{"formula": "2H delafossite silver cobaltite", "case": "(11-20) surface, thickness t = 7.1 Å", "xc": "LDA", "work function [eV]": 4.7}
{"formula": "Zn2NCl", "sg": "P3m1, #156", "case": "nanosheet, 2 monolayers", "xc": "PBEsol+D3", "remark": "doubtful", "work function [eV]": 3.7}
{"formula": "IrO2", "sg": "Pa-3", "case": "(110) surface, 5.2 Å film", "xc": "r2SCAN+D3(BJ)-ATM", "remark": "doubtful: the cells may differ in a second way, such as a distortion that only some of them made, so their differences needn't come from the stated change", "work function [eV]": 5.6}
{"formula": "NiCo2Si6", "sg": "I4/mmm, #139", "case": "(101) surface, thickness t = 3.7 Å", "xc": "PBE", "work function [eV]": 4.8}